DFT results

crystal	system	functional	remark	infrared intensity (per cell, field normal to the surface) [km/mol]
H-capped (001) face of silicon with 2×1 periodicity	band of the symmetric B-H stretch of BH2 bonded to two Ge (one mode per cell) at the reacting site after the step BH3(g) + H* → BH2* + H2(g) (at a surface Ge atom next to Ge), 2.4 nm² cell	r2SCAN+rVV10	not checked against measurements; this method's intensities are noisy on Si and Ge, and weak ones by twofold or more; the product may have lower forms	22